DFT results

When the Ga–N complex (Ga_In–N_O) in bixbyite In₂O₃ (charge +3, spin 1, on the In site with 6 O at a mean 2.19 Å, about C1 symmetry, nucleus: In with 5 O at 2.09 to 2.17 Å, 2.87 Å from the atom with the most spin) is calculated with PBEsol on HSE06 geometries (remark: the ground state is unsure; the isotropic part lacks core polarization), the A_iso(¹¹⁵In) is -0.54 MHz and the b(¹¹⁵In) (A∥ = a + 2b) is 2.96 MHz.